formula & case & theory & remark & mean length of the bonds involved in the stretch [Å] \\
\hline
SiO$_{2}$ (amorphous, surface OH: 4.1 nm⁻²) & band of the O-H stretch of hydrogen-bonded OH bonded to Si (the higher in wavenumber of 2 such; one mode per cell) at the reacting site before the step O-H* + SiMe3(NMe2) → O-SiMe2(NMe2)* + CH4, A$_{cell}$ = 1.5 nm² & rev-vdW-DF2 & one small patch, and a learned potential made the glass & 0.985 \\
clean Si(001)-(2×1) surface & band of the Si-Si stretch of SiH3 bonded to Si (mixed with the motion of the slab's own bonds; one mode per cell) at the reacting site after the step SiH4(g) → SiH3* + H* (at the two atoms of one dimer (bare Si and bare Si)), A$_{cell}$ = 2.4 nm² & rev-vdW-DF2 & the product may have lower forms & 2.359 \\